Computed values

Neutral antisite Au on the Cu sublattice (AuCu) in BaAuCu (P-6m2) (24-atom simulation cell, with respect to the elemental phases) was studied in HSE06 hybrid DFT (remark: doubtful: it includes the strain energy of another functional's geometry), where its energy of formation equals -0.75 eV. Within r2SCAN+rVV10, neutral antisite Ti on the W sublattice (TiW) in TiW2NbSe8 (P-6m2) (36-atom simulation cell, with respect to the elemental phases) is found to have an energy of formation of -1.13 eV. The neutral Si vacancy (VSi) in Ti8PdSi2Sb4 (C2) (30-atom simulation cell, with respect to the elemental phases) was studied in r2SCAN+D3(BJ)-ATM, where its energy of formation equals 4.34 eV. Neutral antisite P on the As sublattice (PAs) (site 2 of 3) in Ga8P3As5 (P2) (32-atom simulation cell, with respect to the elemental phases) was studied in DFT-LDA (remark: doubtful: it includes the strain energy of another functional's geometry), where its energy of formation equals -0.11 eV. A neutral B interstitial in MgSc2Sn (P4/mmm) (32-atom cell, from the pure elements) was studied in HSE06 hybrid DFT (remark: doubtful: it includes the strain energy of another functional's geometry), where its energy of formation equals 0.82 eV. Within SevenNet-0 (machine-learned potential), a neutral Zr vacancy in Zr4Co7Ge6 (Im-3m) (34-atom cell, from the pure elements) is found to have an energy of formation of 3.21 eV. Within DFT-LDA, the neutral In vacancy (VIn) (site 1 of 2) in CaIn6Sn (P4/mmm) (32-atom simulation cell, with respect to the elemental phases) (remark: doubtful: it includes the strain energy of another functional's geometry) is found to have an energy of formation of 0.86 eV. A neutral Ga vacancy (5-fold site) in SrRhGa3 (I4mm) (25-atom cell, from the pure elements) was studied in rMS-RPBEl (remark: doubtful: it includes the strain energy of another functional's geometry), where its energy of formation equals 1.53 eV. A neutral Sb interstitial in TlSbO3 (R-3) (30-atom cell, from the pure elements) was studied in DFT-LDA (remark: doubtful: it includes the strain energy of another functional's geometry), where its energy of formation equals 1.86 eV. Within r2SCAN+SOC, the neutral Nb vacancy (VNb) in TaNbCu2Al2 (Amm2) (36-atom simulation cell, with respect to the elemental phases) (remark: doubtful: it includes the strain energy of another functional's geometry) is found to have an energy of formation of 3.20 eV. A neutral La-on-Cu antisite (9-fold site) in MgLaCu (P-62m) (27-atom cell, from the pure elements) was studied in DFT (PBEsol), where its energy of formation equals 1.11 eV. A neutral Ta-on-Si antisite in TaSiC2 (R3m) (28-atom cell, from the pure elements) was studied in LAK (remark: doubtful: it includes the strain energy of another functional's geometry), where its energy of formation equals -0.47 eV. Within r2SCAN+rVV10, the neutral Ti vacancy (VTi) in TiRuAl5 (P4/mmm) (28-atom simulation cell, with respect to the elemental phases) is found to have an energy of formation of 1.78 eV. Within r2SCAN+D3(BJ)-ATM, neutral antisite Te on the Se sublattice (TeSe) (site 6 of 7) in W3MoSe7Te (Pm) (24-atom simulation cell, with respect to the elemental phases) is found to have an energy of formation of 0.82 eV. Within SevenNet-l3i5+D3(BJ) (machine-learned potential), a neutral Te self-interstitial (Te_i) in PbHgZn2Te4 (Pmm2) (32-atom simulation cell, with respect to the elemental phases) is found to have an energy of formation of 0.51 eV. A neutral Ru vacancy in LaRuIn5 (P4/mmm) (28-atom cell, from the pure elements) was studied in r2SCAN meta-GGA, where its energy of formation equals 0.81 eV. Within MS-PBEl, a neutral Ga-on-In antisite in InGa3Sb4 (P3m1) (32-atom cell, from the pure elements) (remark: doubtful: it includes the strain energy of another functional's geometry) is found to have an energy of formation of -0.21 eV. Within r2SCAN meta-GGA, neutral antisite Te on the Mo sublattice (TeMo) (site 3 of 3) in TaMo3Se4Te4 (Cm) (24-atom simulation cell, with respect to the elemental phases) (remark: doubtful: it includes the strain energy of another functional's geometry) is found to have an energy of formation of 3.74 eV. Within DFT (PBEsol), the neutral Al vacancy (VAl) in Ag7Al (Fm-3m) (32-atom cell, Al-rich growth conditions) (remark: doubtful) is found to have an energy of formation of 1.46 eV. The neutral Pt vacancy (VPt) (next to 5 S and 1 Te) in a sheet of Pt3TeS5 (27-atom simulation cell, with respect to the elemental phases) was studied in r2SCAN+D3(BJ)-ATM+SOC (remark: doubtful: it includes the strain energy of another functional's geometry), where its energy of formation equals 2.51 eV. Within DFT (PBEsol), the neutral Si vacancy (VSi) (site 3 of 3) in NbWSi3C5 (P3m1) (40-atom simulation cell, with respect to the elemental phases) is found to have an energy of formation of 6.03 eV. Within DFT (PBEsol), neutral antisite Ir on the Rh sublattice (IrRh) in Pu2Ir3Rh3B4 (P6/mmm) (24-atom simulation cell, with respect to the elemental phases) is found to have an energy of formation of 0.09 eV. A neutral La self-interstitial (La_i) in La2PdSi3 (P6/mmm) (24-atom simulation cell, with respect to the elemental phases) was studied in r2SCAN+SOC, where its energy of formation equals 4.23 eV. Within r2SCAN+rVV10, neutral antisite Ca on the Fe sublattice (CaFe) in double perovskite Ca2FeOsO6 (40-atom simulation cell, with respect to the elemental phases) is found to have an energy of formation of -2.26 eV.